chalcopyrite magnesium germanium arsenide by PBEsol on HSE06 bands+SOC => electron mobility at 300 K (mean over directions) 3218 cm²/(V s), electron mobility at 300 K (in the basal plane) 3147 cm²/(V s), electron mobility at 300 K (along c) 3359 cm²/(V s), hole mobility at 300 K (mean over directions) 473.9 cm²/(V s), hole mobility at 300 K (in the basal plane) 346.8 cm²/(V s), hole mobility at 300 K (along c) 728.3 cm²/(V s)